Calculated properties

Crystal & Space group & Functional & Shear modulus of elasticity [GPa] & Young's modulus [GPa] \\
\hline
Nb4VN6 & P-6c2 & DFT (PBEsol) & 178 & 441 \\
triclinic Lu$_5$Cu$_3$O$_{12}$ & P1 & r²SCAN+U & 70 & 183 \\
tetragonal SnS$_2$ & P4$_2$/nmc & r²SCAN+rVV10 & 15 & 38 \\
orthorhombic Li$_2$(OH)Cl & Pnma & DFT (r2SCAN) & 10 & 27 \\
hexagonal Zr$_3$MnCuAs$_4$ & P6$_3$mc & DFT (r2SCAN) & 54 & 140 \\
tetragonal Mn$_2$Ti$_5$N$_8$ & I4/mmm & DFT (r2SCAN) & 172 & 418 \\
rock salt CaS & Fm-3m & DFT (r2SCAN) & 43 & 105 \\
hexagonal Co$_3$Ni & P6$_3$/mmc & DFT (r2SCAN) & 114 & 293 \\